First-principles data

GGA-PBEsol run on Mg2ScN [R-3m] finished: bulk modulus B = 62 GPa
MACE-MPA-0 (machine-learned potential) run on Ag4In [R-3m] finished: bulk modulus B = 67 GPa
SevenNet-l3i5 (machine-learned potential) run on NbPt [P4/nmm] finished: bulk modulus B = 220 GPa
MACE-MPA-0 (machine-learned potential) run on Co₇CuNi₂ [P3m1] finished: bulk modulus B = 194 GPa
GGA-PBEsol run on MnFe₂Ni [P4/mmm] (remark: doubtful) finished: bulk modulus B = 210 GPa
MACE-MPA-0 (machine-learned potential) run on BaNaBiS3 [P21/m] finished: bulk modulus B = 33 GPa
GGA-PBEsol run on Al₃BAs₄ [Cm], fixed Ga₃BAs₄ cell finished: bulk modulus B = 82 GPa
SevenNet-l3i5 (machine-learned potential) run on ScIn3AlN5 [Imm2] finished: bulk modulus B = 135 GPa